## a Ge dangling bond (backed by two Ge and one O) near the interface of GeO2 on Ge(001), 0.9 Å into the Ge from interface 1, total charge 0, reaction: among the atoms of Ge-Cl + H2O, a step that breaks Ge-Cl and O-H and forms Ge-O, Ge-Cl, Ge-O and O-H
HSE06 results
remark: one path at one site in one model; may include a change elsewhere in the stack; not checked against measurements
energy of the initial state relative to the neutral passivated site alone and H2O in the gas: -0.05 eV
energy of the final state relative to the neutral passivated site alone and H2O in the gas: -0.16 eV

## SiO2 on Si(001), model 3, Si dangling bond (backed by three Si, a centre of the Pb family) near the interface, 0.9 Å into the Si from interface 1, total charge 0, reaction: Si-H + H2O → Si-OH + H2
HISS results
remark: one path at one site in one model; the reactants have a lower arrangement; not checked against measurements
energy of the initial state relative to the neutral passivated site alone and H2O in the gas: 0.20 eV